DFT results

Sn0.5Ge0.5Se (Pnma), random alloy | HSE06 | E_c(Γ) − E_VBM 1.32 eV | band gap from the valence band maximum to the conduction band edge near k = (0, 0.43, 0.1) 1.40 eV | band gap from the valence band maximum to the conduction band edge near k = (0, 0.31, 0.23) 1.44 eV | band gap from the valence band maximum to the conduction band edge near k = (0, 0, 0.16) 1.44 eV